Simulation summary

1. Rb2Hg3Pb2S8 (P-1): DFT-HSE06 mean atomic volume 31 Å3/atom
2. Mg3Pd4Pb2 (P-3m1): DFT-PBEsol mean atomic volume 18 Å3/atom
3. palladium telluride (Pd<sub>2</sub>Te<sub>3</sub>) (#166): PBEsol+DMFT largest local d moment surviving at long times in the paramagnet 0.025 μB, instantaneous d-shell moment (maximum over sites) 0.788 μB, quasiparticle mass enhancement 1/Z 1.024
4. Ga<sub>4</sub>InSb<sub>2</sub>As<sub>3</sub> (#44): DFT-PBEsol mean atomic volume 26 Å3/atom
5. K4WO5 (I4), +2% biaxial strain in the (110) plane: PBEsol+D3(BJ)-ATM effective mass of electrons 0.74 m_0
6. cesium sodium chloride (CsNa<sub>2</sub>Cl<sub>3</sub>) (#164): PBEsol0 mean atomic volume 27 Å3/atom
7. Co2Ni3Si10 (Immm), +2.4% biaxial strain in the (001) plane: GFN1-xTB (tight binding) strain energy 7.052 meV/atom, average of the two in-plane principal stresses (tension taken as positive) 3.155 GPa
8. PbLi<sub>2</sub>GeS<sub>3</sub>Se (#9): DFT-PBEsol formation energy -0.8 eV atom⁻¹
9. Al<sub>4</sub>In<sub>2</sub>As<sub>3</sub>P<sub>3</sub> (#156), +1.5% biaxial strain in the (0001) plane, other dimensions held: DFT-PBEsol (remark: doubtful) effective mass of electrons 0.35 m_0
10. nickel palladium germanide (Ni<sub>5</sub>PdGe<sub>3</sub>) (#38): DFT-HSE06 (remark: doubtful: it relaxed to a cell whose proportions differ from the given one's by over 8%) theoretical bandgap 0.0 eV
11. C<sub>12</sub>H<sub>14</sub>MnN<sub>4</sub>O<sub>14</sub> (#2), at 0.5 GPa: PBE0-1/3 largest on-site spin moment 4.523 μB
12. Ag-Ni-Al compound Ag<sub>3</sub>Ni<sub>3</sub>Al (#160): SevenNet-l3i5 (machine-learned potential) (remark: without LO-TO splitting) highest phonon wavenumber at q = 0 (without LO–TO splitting) 369 1/cm
13. HfRu2Cu (P4/mmm): DFT-r2SCAN average DOS within approximately ±0.2 eV of the Fermi level 1.062 states/eV per atom, average v<sub>F</sub> 3.603 10⁵ m/s, isotropic shear modulus μ (Hill approximation) 89.16 GPa, Young's modulus (Voigt–Reuss–Hill average) 235.8 GPa, c<sub>11</sub> 308.6 GPa, c<sub>12</sub> 160.8 GPa
14. calcium copper oxide (CaCuO<sub>2</sub>) (#59): DFT-r2SCAN formation energy -1.9 eV atom⁻¹
15. CoCu (P3m1): DFT-PBEsol orbital magnetic moment of the most magnetic element 0.072 μB
16. tantalum cadmium iodide (TaCdI<sub>4</sub>) (#12): vdW-DF-C09 (remark: doubtful: the cells may be in different spin or electronic states, so their differences needn't come from the stated change) formation energy -0.6 eV atom⁻¹